{"formula": "amorphous Si44N62H26 (a model of SiN:H at 20 at.% H concentration)", "case": "reaction Si-H + HBr → Si-Br + H2 of one molecule with one Si-H bond, at one 1.47 Å bond picked as typical, with the attacked Si bonded to 1 H and 3 N, and the leaving H to 1 Si, at the transition state", "xc": "r2SCAN+rVV10", "remark": "the glass is a bond-switching model; the highest of 2 saddles", "r(Si_attacked–H_leaving) [Å]": 2.22, "distance between the attacked Si and the Br of the molecule [Å]": 3.03, "distance of the transferred hydrogen atom from the molecule's bromine atom [Å]": 2.72, "r(H···H) between the transferring and leaving atoms [Å]": 0.78}
{"formula": "F_i in a-Ga-Zn-O (Ga:Zn = 1:5)", "case": "at a site where it rests at charge -1 as a fluoride ion, with F bonded to Zn at 2.09 Å, Zn at 2.20 Å, Zn at 2.31 Å, Zn at 2.42 Å, Fermi level at the conduction band minimum, against ½F2", "xc": "HSE", "remark": "a learned potential made the glass; not checked against measurements; one site in one model", "charged-state formation energy (q = -1) [eV]": -3.63}
{"formula": "orthorhombic La2CuGe6", "sg": "#38", "case": "relaxed using the r2SCAN functional, b the shortest axis and c the longest", "xc": "LAK", "average Fermi velocity [×10⁵ m/s]": 7.09}
{"formula": "monoclinic HfO2", "sg": "P21/c", "case": "Na on Hf's site, net spin 0 μB at charge -1 and 1 μB at charge -2", "xc": "HISS + one-dimensional multiphonon theory with HSE06 coupling", "remark": "one charge is never the lowest (negative U); the carrier changes its orbital on the way; one vibration describes it poorly; from an extrapolated curve; such values missed their lab check badly, and real capture can be far faster", "electron capture cross section by direct multiphonon emission at 300 K for the defect in charge state -1 [cm²]": 2e-17}
{"formula": "reaction W((CH3)3CN)* → W(CH3C(CH2)(CH3)N)* + H* on W(110)", "xc": "optB88-vdW//rev-vdW-DF2", "remark": "the same calculation in rev-vdW-DF2 missed its lab check; a bond is so stretched that an adsorbate may be little more than its pieces; a ligand is bound by another atom than usual; the barrier may be far too high, as the path may not begin at the reactant's lowest pose", "intrinsic activation energy of the surface step, from the adsorbed reactant [eV]": 1.35}
{"formula": "N2O adsorbate on Ru(0001)", "xc": "optB88-vdW//rev-vdW-DF2", "remark": "the same calculation in rev-vdW-DF2 missed its lab check; some starts fell apart, so it may be short-lived", "ΔE_ads (negative for stable adsorption) [eV]": -1.22, "formation energy w.r.t. NH3(g) + H2O(g) + H2(g) [eV]": 3.08}
{"formula": "single Nb atom on freestanding 1H-TaS2 monolayer with an S divacancy formed by removing the top and bottom S atoms of one column", "case": "at the highest point of the minimum-energy path through the sheet", "xc": "rev-vdW-DF2", "structural deformation energy of the sheet [eV]": 2.75}
{"formula": "N-for-O substitution at a (11-20)-plane 180° domain wall in the R3c phase of LiNbO3", "case": "Y-type wall, q = -1, defect at (0.25, 0.625, 0.875) in the rhombohedral cell of the paraelectric parent, 82 Å² of wall per defect", "xc": "LDA on r2SCAN+rVV10 geometries", "remark": "not checked against measurements; the two domains differ here, though by symmetry they shouldn't; uncorrected for its images' field, which can attract the wall", "domain-wall binding energy of the defect (positive = bound) [eV]": 0.141, "absolute energy difference between the two domains [eV]": 0.025}
{"formula": "gas-phase formation of Co(CH3O)(CO)3 and CH3CHCH2 from Co(CH2CHCH2)(CO)3 and CH3OH by protonolysis", "xc": "r2SCAN-D4//ωB97X-D3(BJ)", "remark": "the same calculation in ωB97M-V missed its lab check on activation energies", "enthalpic barrier at 298 K from infinitely separated reactants along the triplet reaction path [kJ mol⁻¹]": 140.1}
{"formula": "surface reaction Co(CO)(NO)(ads) → Co(NO)(ads) + CO(ads) on Co/Si-terminated CoSi(100) with preadsorbed Si at a coverage of 15.4 nm⁻²", "case": "1.17 nm² of surface per periodic cell", "xc": "harmonic transition-state theory on r2SCAN+rVV10//rev-vdW-DF2", "remark": "the same calculation in rev-vdW-DF2 missed its lab check on clean surfaces' barriers; the surface itself rearranges; the layer rearranges into a higher form than its reference, and a lower one may exist; the slab's lower magnetic state isn't used", "log10(k1/s⁻¹), forward step, T = 200 °C": 0.2, "log10(k1/s⁻¹), forward step, T = 300 °C": 2.9, "log10(k1/s⁻¹), forward step, T = 400 °C": 4.8}
{"formula": "amorphous InGaZnO4", "case": "O atom (neighbours Ga at 1.87 Å (which has 3 O), Zn at 1.98 Å (4 O), Zn at 2.01 Å (4 O), Zn at 2.11 Å (6 O); 2.68 Å from the defect) at an O vacancy (charge +1; the missing O was bonded to 1 In, 1 Ga and 1 Zn; nearest metals Ga at 1.7 Å, Zn at 2.1 Å, In at 2.2 Å, Zn at 2.8 Å and Zn at 3.0 Å)", "xc": "HSE06 on r2SCAN geometries", "remark": "a learned potential made the glass; this form is never the stable one in HSE06", "site-projected s spin magnetisation (PAW sphere) [electrons]": 0.004, "spin-up minus spin-down p occupancy of the atom's PAW sphere [electrons]": 0.047}
{"formula": "amorphous SiO2 surface bearing 4.1 OH groups per nm²", "case": "reaction [C4H9O3P]H* + Mo(NtBu)2(NMe2)2 → [C4H9O3P]Mo(NtBu)2(NMe2)* + HNMe2 (Mo(NtBu)2(NMe2)2 = bis(tert-butylimido)bis(dimethylamido)molybdenum) at a full inhibitor layer of butylphosphonic acid (bound by BuPO3H2 + OH* → PC4H10O3* + H2O; 3.4 per nm²), cell footprint 1.45 nm²", "xc": "ωB97M-V//r2SCAN+rVV10", "remark": "not checked against measurements; from a constrained structure, not a true saddle; one patch of a glass that a learned potential made; the slab has a lower form", "TS energy relative to separated reactants [eV]": -1.07}
{"formula": "gaseous H2NCH2CH2NH2", "case": "name: ethylenediamine", "xc": "binary-encounter-Bethe (BEB) theory on Hartree-Fock orbitals with an ωB97M-V threshold", "remark": "not checked against measurements", "electron energy at the peak of the ionisation cross section [eV]": 78}
{"formula": "clean (110) surface of GaAs", "case": "reaction MoO2Cl2 → MoO2Cl* + Cl* (dissociative adsorption), cell cross-section 1.35 nm² parallel to the surface", "xc": "RPBE//r2SCAN+rVV10", "remark": "r2SCAN+rVV10 missed its lab check on barriers", "activation energy from the adsorbed state [eV]": 0.36, "transition state energy with respect to the isolated reactants [eV]": 0.24, "backward reaction barrier [eV]": 0.61}
{"formula": "amorphous In-Ga-Zn oxide (In:Ga:Zn = 1:3:6)", "case": "O atom (bonded to 1 Ga and 3 Zn at 1.90 to 2.21 Å), defect-free, quenched sample 3", "xc": "HSE06 on r2SCAN geometries", "remark": "such values missed their lab check; a learned potential made the glass", "C_Q(¹⁷O) [MHz]": 4.74}
{"formula": "an O vacancy in amorphous In-Ga-Zn oxide (In:Ga:Zn = 3:1:1)", "case": "Fermi level at the conduction band minimum, against ½O2", "xc": "HISS", "remark": "a learned potential made the glass; not checked against measurements", "standard deviation across samples of the minimum formation energy over all sites, charge +2 [eV]": 0.41, "standard deviation across samples of the minimum formation energy over all sites, charge 0 [eV]": 0.12}
{"formula": "interstitial H at the coincidence interface of B20 CoSi(001) with Ta-terminated WC-type TaN(0001)", "case": "1 solute per 1.54 nm², 8:21 surface unit cell match, twist angle 0°, TaN strain -0.5% and -1.5%", "xc": "RPBE", "remark": "the same calculation in r2SCAN missed its lab check; an idealized interface, with no sites tried inside the TaN; the interface was relaxed in a higher electronic state; the host has moments that may be an artifact; the conductor would break within itself first", "change in ideal work of separation per segregant atom, Rice-Wang thermodynamic model, segregant on the CoSi fracture surface (negative if embrittling) [eV]": -0.22}
{"formula": "amorphous In-Ga-Zn-O (In:Ga:Zn = 2:1:2)", "case": "O atom (bonded to 2 In, 1 Ga and 1 Zn; 3.82 Å from the defect) at interstitial H (charge -1; as a hydroxyl; nearest metals Zn at 2.6 Å, In at 2.7 Å, In at 2.7 Å, Zn at 2.9 Å and In at 2.9 Å)", "xc": "LAK on r2SCAN geometries", "remark": "such values missed their lab check; a learned potential made the glass; it may ionize in a larger cell; metals trap two of the electrons, and in HSE06 such forms are almost never as stable as charge +1", "C_Q(¹⁷O) [MHz]": -1.55}
{"formula": "the reaction Al(Me-amd)(CH3)* → Al(Me-amd)* + CH3* on Co(0001)", "case": "Me-amd: N,N'-dimethylacetamidinate", "xc": "r2SCAN+rVV10//rev-vdW-DF2", "remark": "this method puts whole depositions too far uphill", "ΔEr (each adsorbed species calculated separately) [eV]": -0.08}
{"formula": "Pt(111) with 3.7 Br/nm² on the terrace", "case": "etch step *PtBr + *Br → PtBr2(g) (the Pt is an adatom, and takes Br from the terrace), simulation cell with a 1.07 nm² cross-section parallel to the surface", "xc": "r2SCAN+rVV10", "remark": "its electronic state is in doubt; other bonds change too; the open-shell product is less sure", "zero-point correction to the reaction energy to the separated products [eV]": -0.02}
{"formula": "amorphous Ta2O5 surface bearing 4.7 OH groups per nm²", "case": "reaction SiMe3(NMe2) → SiC5H15N(H)* (in which the surface's O-H bond parts, with what it took from the surface in brackets; SiMe3(NMe2) = (dimethylamino)trimethylsilane), cell footprint 1.27 nm²", "xc": "ωB97M-V//r2SCAN+rVV10", "remark": "not checked against measurements; one patch of a glass that a learned potential made; the slab has a lower form", "reaction energy to the adsorbed products, relative to the separated reactants [eV]": -1.42}
{"formula": "H2Se adsorbed on Si(100)-(2×1), with one Cl on each dimer atom", "case": "coverage 0.85 per nm², intact", "xc": "r2SCAN+rVV10", "adsorbate charge state from Bader charge analysis (net charge, electron gain negative) [e]": 0.02, "adsorption-induced vacuum level shift [eV]": 0.11}
{"formula": "the gas-phase ligand exchange WF6 + AlH(CH3)2 → WHF5 + Al(CH3)2F", "xc": "PW6B95-D3(BJ)//ωB97X-D3(BJ)", "remark": "not checked against measurements", "298 K enthalpy of the transition structure for elementary step 1 of 2 on the singlet PES relative to infinitely separated reactants [kJ mol⁻¹]": -3.6}
{"formula": "the gas-phase dissociative ionization e⁻ + RhF5 → RhF4⁺ + F + 2 e⁻", "xc": "B2GP-PLYP-D3(BJ)//ωB97X-D3(BJ)", "remark": "not checked against measurements; a ground state's spin is unsure", "thermodynamic threshold (T = 0 K) [eV]": 13.76}
{"formula": "MgO", "case": "N_O–V_Mg center, most stable geometry for each charge state", "xc": "r²SCAN", "remark": "the supercell may bias an open shell's anisotropy; not checked against measurements", "lowest principal elastic dipole moment at charge -2 and EF = Ev (positive sign: defect expands the lattice) [eV]": 5.7, "elastic dipole tensor, middle principal component, q = -2, EF at VBM, positive if the defect expands the lattice [eV]": 8.0, "largest eigenvalue of the defect force-dipole tensor at charge -2, with the Fermi level at the valence band edge (positive when the defect expands the lattice) [eV]": 8.0}
{"formula": "anatase-type TiO2 containing 1 oxygen vacancy and 1 Ti-site Be for every 8 formula units", "case": "lowest-energy configuration found, zero stress, space group P1, axes of the ideal anatase cell with a ≤ b", "xc": "r2SCAN+rVV10", "remark": "not checked against measurements; an anion lies between two sites, so this means little; includes local shifts around the defects", "average Ti polar off-centering along a [Å]": 0.009, "mean polar off-centring of titanium along the b axis [Å]": 0.027, "mean Ti polar displacement along the c axis [Å]": 0.063, "point-charge polarization with formal ionic charges [μC/cm2]": 14.3}
{"formula": "gaseous SeH(OEt)", "case": "name: ethoxohydridoselenium", "xc": "ωB97M-V//ωB97X-D3(BJ)", "remark": "not checked against measurements; spin-contaminated", "vertical detachment energy of the anion [eV]": 2.21}
{"formula": "N on O's site in amorphous In-Ga-Zn oxide (In:Ga:Zn = 2:1:3)", "case": "at an O site originally bonded to Ga at 1.86 Å, Zn at 1.99 Å, Zn at 2.07 Å, In at 2.24 Å", "xc": "r²SCAN", "remark": "a learned potential made the glass; not checked against measurements, and a related check on crystals missed; one site in one model", "ΔE for filling V_O with ½N2 (q = 0 → -1, EF = E_CBM, negative if favorable) [eV]": 0.14}
{"formula": "amorphous In-Ga-Zn oxide (In:Ga:Zn = 5:1:3)", "case": "O atom (bonded to 3 In and 1 Zn; 3.28 Å from the defect) at interstitial H (charge +1; as a hydroxyl; nearest metals In at 2.3 Å, In at 2.5 Å, In at 2.6 Å, Ga at 2.6 Å and In at 3.2 Å)", "xc": "r²SCAN", "remark": "such values missed their lab check; a learned potential made the glass", "C_Q(¹⁷O) [MHz]": -1.55, "electric field gradient asymmetry parameter": 0.77}
{"formula": "cubic Au", "sg": "#225", "case": "free-standing [100] nanowire (d = 1.32 nm), 32 atoms per unit cell, T = 300 K, transport along the wire axis, projected onto atomic spheres", "xc": "r²SCAN", "relative contribution of under-coordinated atoms to the ballistic conductance [%]": 64.0}
{"formula": "reaction NbF2Cl(g) + e⁻ → NbF2⁻(g) + Cl(g)", "xc": "ωB97M-V//ωB97X-D3(BJ)", "remark": "not checked against measurements", "thermodynamic threshold (T = 0 K) [eV]": 3.32}
{"formula": "amorphous In-Ga-Zn-O (In:Ga:Zn = 3:1:2)", "case": "Ga atom (neighbours O at 1.83, 1.92, 1.93, 1.98 and 2.17 Å; nearest metal In at 3.09 Å), quenched structure 4, no defects", "xc": "HSE06 ΔSCF on r2SCAN geometries", "remark": "not checked against measurements; a learned potential made the glass", "Ga 2p core-level shift (CLS) from the mean Ga binding energy in the pristine film [eV]": 0.03}